Calculated properties

Calculations on gaseous Pt(CO)3(CNMe) (name: tricarbonyl(methyl isocyanide)platinum) with ωB97M-V//ωB97X-D3(BJ) yield a Pt 5d character of the orbital vacated on vertical ionization of 50 %, a C 2p character of the orbital vacated on vertical ionization of 21 %, a C 2s character of the orbital vacated on vertical ionization of 14 %, an O 2p character of the orbital vacated on vertical ionization of 10 %, a proportion of the orbital vacated on vertical ionisation lying outside the occupied shells of the free atoms of 6 % and a root-mean-square (RMS) radius of the orbital from which the electron is removed in vertical ionization of 1.7 angstrom.